With DFT-r2SCAN, we obtain for the (11-20) face of Ti$_2$CSb [No. 194] (8.0 Å thick) a surface energy per unit area of 1.68 J/m^2.
With PET-MAD-S 1.6 (machine-learned potential), we obtain for the (001) face of VMo$_2$ [No. 12] (13.1 Å thick) a surface energy per unit area of 3.00 J/m^2.
With DFT-PBEsol, we obtain for the (010) face of La$_6$RuTe$_5$ [No. 12] (13.4 Å thick) a surface energy per unit area of 0.62 J/m^2.
With DFT-PBEsol, we obtain for the (001) face of Sc$_4$FeGa [No. 15] (10.6 Å thick) a surface energy per unit area of 1.58 J/m^2.
With DFT (LDA), we obtain for the (110) surface of Ca2AuN [Cmcm] (10.3 Å film) (remark: doubtful: it includes the strain energy of another functional's geometry) a surface energy per unit area of 1.16 J/m^2.
With DFT (LDA), we obtain for the (11-20) face of FeCoNi$_3$ [No. 160] (4.9 Å thick) (remark: doubtful: it includes the strain energy of another functional's geometry) a surface energy per unit area of 3.39 J/m^2.
With BEEF-vdW, we obtain for the (110) face of Au$_5$Ga$_2$Ge$_2$ [No. 12] (10.5 Å thick) (remark: doubtful: it includes the strain energy of another functional's geometry) a surface energy per unit area of 0.54 J/m^2.
With DFT-HSE06, we obtain for the (100) surface of Pt2ZnGa2 [P4/mbm] (10.4 Å film) (remark: doubtful: it includes the strain energy of another functional's geometry) a surface energy per unit area of 1.61 J/m^2.
With DFT-r2SCAN, we obtain for the (0001) face of Rh$_3$Pt [No. 194] (6.6 Å thick) a surface energy per unit area of 1.98 J/m^2.
Calculations on the (11-20) face of Pt$_2$Zn$_4$AlSi [No. 187] (10.4 Å thick) with DFT-r2SCAN yield a surface energy per unit area of 1.30 J/m^2.
With DFT-HSE06, we obtain for the (110) face of Sr$_4$Mg$_3$Ag [No. 123] (5.7 Å thick) (remark: doubtful: it includes the strain energy of another functional's geometry) a surface energy per unit area of 0.45 J/m^2.
Calculations on the (10-10) face of AlTiSiN [No. 186] (4.9 Å thick) with DFT (LDA) (remark: doubtful: it includes the strain energy of another functional's geometry) yield a surface energy per unit area of 1.52 J/m^2.
Calculations on the (001) surface of CuPtSb [Cmce] (6.4 Å film) with HISS (remark: doubtful: it includes the strain energy of another functional's geometry) yield a surface energy per unit area of 1.21 J/m^2.
Calculations on the (001) face of TlZnCl$_3$ [No. 12] (14.6 Å thick) with DFT-PBEsol yield a surface energy per unit area of 0.05 J/m^2.
Calculations on the (11-20) face of Mg$_2$BiN [No. 166] (8.2 Å thick) with DFT-r2SCAN yield a surface energy per unit area of 1.20 J/m^2.
With CHGNet 0.3.0+D3(BJ) (machine-learned potential), we obtain for the (110) face of BaSrCdAs$_2$ [No. 36] (8.7 Å thick) a surface energy per unit area of 0.66 J/m^2.